We ran DFT-PBEsol on ordered WMn2Ge0.5Si0.5 (space group P4/mmm, no. 123) and found that its density of states N(E) averaged over approximately EF ± 0.4 eV is 0.570 states/eV per atom.
When a neutral V_Au center (site 2 of 3) in MnAu5Cu2 (space group Pbam, no. 55) (32-atom cell) is calculated with DFT (r2SCAN), the density of states N(E) averaged over approximately EF ± 0.4 eV is 0.304 states/eV per atom, the spin polarization around the Fermi energy is -11.26 %, the net spin magnetization integrated over the cell is 17.92 μ_B and the maximum atom-resolved spin moment is 4.332 μ_B.
We ran rVV10 on Cu3Au-type TiIr3 and found that its density of states N(E) averaged over approximately EF ± 0.4 eV is 0.734 states/eV per atom.
We ran r²SCAN+SOC on ZrRuSi (space group Cc, no. 9) and found that its density of states N(E) averaged over approximately EF ± 0.4 eV is 0.379 states/eV per atom.
When a neutral H_i center in Zn7Al (space group C2/m, no. 12) (32-atom cell) is calculated with MS-PBEl (remark: doubtful), the density of states N(E) averaged over approximately EF ± 0.4 eV is 0.304 states/eV per atom.
We ran r²SCAN+rVV10 on Hf13Re2Te10 (space group P1, no. 1) (close pair) and found that its density of states N(E) averaged over approximately EF ± 0.4 eV is 0.418 states/eV per atom.
When a W_Nb center (site 3 of 4) in Nb2CN (space group P3m1, no. 156) (6.25% W) is calculated with HISS (remark: doubtful: this method may have relaxed the cell to another structure than the given one), the density of states N(E) averaged over approximately EF ± 0.4 eV is 0.273 states/eV per atom.
We ran MS1 on CuHf2Bi3 (space group P-4m2, no. 115) and found that its density of states N(E) averaged over approximately EF ± 0.4 eV is 0.568 states/eV per atom.
When a Ge_Si center (next to 1 Ni, 1 Si and 7 Zr) in Zr3NiSi3 (space group C2/m, no. 12) (8.33% Ge) is calculated with r²SCAN+rVV10, the density of states N(E) averaged over approximately EF ± 0.4 eV is 0.463 states/eV per atom.
We ran optPBE-vdW on B2 CoFe and found that its density of states N(E) averaged over approximately EF ± 0.4 eV is 0.913 states/eV per atom, its spin polarization around the Fermi energy is -67.48 % and its maximum atom-resolved spin moment is 2.670 μ_B. Experimentally, it has an ordered moment of 2.9 μB (for Fe, ordered alloy, neutron diffraction and magnetometer).
We ran hybrid DFT (HSE06) on a neutral V_Zr center (8-fold site) in Zr5Sn3C (space group P63/mcm, no. 193) (36-atom cell) (remark: doubtful: the average over energy may be far from the value at the Fermi level itself, and can even change the other way) and found that its density of states N(E) averaged over approximately EF ± 0.4 eV is 0.431 states/eV per atom.
We ran optPBE-vdW on a neutral V_Tb center in TbCuSi (space group P63/mmc, no. 194) (24-atom cell) and found that its density of states N(E) averaged over approximately EF ± 0.4 eV is 1.725 states/eV per atom, its spin polarization around the Fermi energy is -71.54 %, its net spin magnetization integrated over the cell is 42.25 μ_B and its maximum atom-resolved spin moment is 5.780 μ_B.
We ran r²SCAN+rVV10 on a neutral V_Fe center in a sheet of FePd2O6 (36-atom cell) and found that its density of states N(E) averaged over approximately EF ± 0.4 eV is 0.279 states/eV per atom, its spin polarization around the Fermi energy is -90.04 %, its net spin magnetization integrated over the cell is 10 μ_B and its maximum atom-resolved spin moment is 2.259 μ_B.
We ran DFT (r2SCAN) on an Ir_Si center (site 3 of 3) in Fe11Si5 (space group Pm-3m, no. 221) (1 in 10) and found that its density of states N(E) averaged over approximately EF ± 0.4 eV is 0.648 states/eV per atom, its spin polarization around the Fermi energy is -39.32 %, its net spin magnetization integrated over the cell is 51.28 μ_B and its maximum atom-resolved spin moment is 2.828 μ_B.
We ran HISS on a neutral O interstitial in ScPtIn2 (space group C2/m) (32-atom cell) and found that its density of states N(E) averaged over approximately EF ± 0.4 eV is 0.343 states/eV per atom.
We ran r²SCAN+D3(BJ)-ATM on a Ga_Si center in CeMo2CSi2 (space group P4/mmm, no. 123) (1 in 8) and found that its density of states N(E) averaged over approximately EF ± 0.4 eV is 1.120 states/eV per atom.
We ran DFT (r2SCAN) on Ba5RhAu2 (space group Pbam) and found that its density of states N(E) averaged over approximately EF ± 0.4 eV is 0.684 states/eV per atom.
When Ti4MoAl3 (space group Cm) is calculated with OFR2, the density of states N(E) averaged over approximately EF ± 0.4 eV is 0.826 states/eV per atom.
When a Si_Ga center in Sc2Cu3Ga (space group R-3m, no. 166) (1 in 4) is calculated with SG4, the density of states N(E) averaged over approximately EF ± 0.4 eV is 0.813 states/eV per atom.
We ran BLYP on Ti2IrSi2 (space group P4/mbm, no. 127) and found that its density of states N(E) averaged over approximately EF ± 0.4 eV is 0.569 states/eV per atom.
When Mg2LaSi2 (space group I4/mmm, no. 139) is calculated with DFT (LDA), the density of states N(E) averaged over approximately EF ± 0.4 eV is 0.448 states/eV per atom.
We ran r²SCAN+rVV10 on a P_N center in TiWN (space group I41md, no. 109) (1 in 10) and found that its density of states N(E) averaged over approximately EF ± 0.4 eV is 0.520 states/eV per atom.
When Zr2NiZn3 (space group P63/mmc, no. 194) is calculated with BEEF-vdW, the density of states N(E) averaged over approximately EF ± 0.4 eV is 0.909 states/eV per atom.
We ran MS2 on Hg3PbTe4 (space group Pm-3m, no. 221) and found that its density of states N(E) averaged over approximately EF ± 0.4 eV is 0.468 states/eV per atom.